clean Ge(001)-2×1, with its top layer of Si, reaction SiH2Cl2(g) → SiH2Cl* + Cl* (dissociative adsorption; the two halves go to the two atoms of one dimer) at whichever two nearby dimer atoms give the lowest path (bare Si and bare Si), 2.56 nm² cell by r2SCAN+rVV10 => length of the newly formed Si-Si bond in the product 2.33 Å, Cl-Si bond length of the newly formed bond in the product 2.08 Å
H/Si(110) surface, H-covered everywhere but the reaction site, reaction SiH2Cl2(g) → SiH2Cl* + Cl* (dissociative adsorption) at two bonded surface atoms (bare Si and bare Si), 1.25 nm² cell by r2SCAN+rVV10 => length of the newly formed Si-Si bond in the product 2.36 Å, Cl-Si bond length of the newly formed bond in the product 2.08 Å